Simulation summary

2H-MoS2 (P63/mmc) substitutionally doped with ruthenium to 7.7×10²⁰ cm⁻³ (4.17% of the molybdenum sites), bulk layered crystal, periodic neutral dopants, undoped r2SCAN+rVV10 lattice, site symmetry mm2, no SOC by TASK on r2SCAN+rVV10 geometries (remark: not checked against measurements; another form is close in energy, and other methods may prefer it; the valence band edge is ill-defined) → centroid of the Ru d resonance in the conduction band with respect to the VBM 1.26 eV, lower edge of the Ru d level in the conduction band relative to the VBM 0.97 eV, E_max(Ru d level in CB) − Ev 1.44 eV, fractional occupation of the Ru d level in the conduction band 0.0 %, degree of localisation on Ru of the Ru d level in the conduction band 34 %